Calculations on a freestanding ($\bar{1}$11)-oriented monoclinic HfO$_{2}$ (P21/c) thin film with a thickness of 6 cation layers (2×1 supercell, non-passivated, 2 Al_Hf and 1 V_O in each 87 Å² cell, dopants placed in the outermost cation layer) with r²SCAN+rVV10 (remark: not checked against measurements) yield a mean bond-vector displacement upon doping in cation plane 1 from the face nearest the dopants of 0.43 Å, a mean bond-vector displacement upon doping in cation plane 2 from the face nearest the dopants of 0.14 Å, a mean bond-vector displacement upon doping in cation plane 3 from the face nearest the dopants of 0.06 Å, a mean bond-vector displacement upon doping in cation plane 4 from the face nearest the dopants of 0.02 Å, a mean bond-vector displacement upon doping in cation plane 5 from the face nearest the dopants of 0.01 Å and a mean bond-vector displacement upon doping in cation plane 6 from the face nearest the dopants of 0.01 Å. With r²SCAN+rVV10, we obtain for a substrate-free ZrO$_{2}$ film 6 cation layers thick, cut parallel to the (001) plane of the antipolar Pbca crystal (orientation given for a 10.1 × 5.3 × 5.1 Å bulk cell, uncapped, lanthanum doping in the outermost cation plane, 2 La in place of Zr with 1 oxygen vacancy per 53 Å² cell) (remark: not checked against measurements) a mean bond-vector displacement upon doping in cation plane 1 from the face nearest the dopants of 0.79 Å, a mean bond-vector displacement upon doping in cation plane 2 from the face nearest the dopants of 0.29 Å, a mean bond-vector displacement upon doping in cation plane 3 from the face nearest the dopants of 0.08 Å, a mean bond-vector displacement upon doping in cation plane 4 from the face nearest the dopants of 0.04 Å, a mean bond-vector displacement upon doping in cation plane 5 from the face nearest the dopants of 0.02 Å and a mean bond-vector displacement upon doping in cation plane 6 from the face nearest the dopants of 0.01 Å. Calculations on a free-standing (100) film of 6 cation layers cut from polar orthorhombic (Pca21) ZrO2 (polar axis c, 1×2 cell, bare, doped with 1 Al for Zr and 1 interstitial H per 51 Å² cell, dopants in the outermost cation layer) with r²SCAN+rVV10 (remark: not checked against measurements; the doped film is only metastable) yield a mean bond-vector displacement upon doping in cation plane 1 from the face nearest the dopants of 0.38 Å, a mean bond-vector displacement upon doping in cation plane 2 from the face nearest the dopants of 0.20 Å, a mean bond-vector displacement upon doping in cation plane 3 from the face nearest the dopants of 0.08 Å, a mean bond-vector displacement upon doping in cation plane 4 from the face nearest the dopants of 0.04 Å, a mean bond-vector displacement upon doping in cation plane 5 from the face nearest the dopants of 0.02 Å and a mean bond-vector displacement upon doping in cation plane 6 from the face nearest the dopants of 0.02 Å. Calculations on a wurtzite GaN (0001) slab model (space group P63mc, 7 cation layers, no substrate) (2×2 cell, 3 OH⁻ on the positive face and 3 H⁺ on the negative face, 1 In substituting Ga per 35 Å² cell, dopants in the outermost cation layer of the positive face) with r²SCAN+rVV10 (remark: not checked against measurements) yield an average bond-vector distortion on doping, cation layer 1 counted from the P⁺ face of 0.13 Å, an average bond-vector distortion on doping, cation layer 2 counted from the P⁺ face of 0.03 Å, an average bond-vector distortion on doping, cation layer 3 counted from the P⁺ face of 0.01 Å, an average bond-vector distortion on doping, cation layer 4 counted from the P⁺ face of 0.00 Å, an average bond-vector distortion on doping, cation layer 5 counted from the P⁺ face of 0.00 Å and an average bond-vector distortion on doping, cation layer 6 counted from the P⁺ face of 0.00 Å.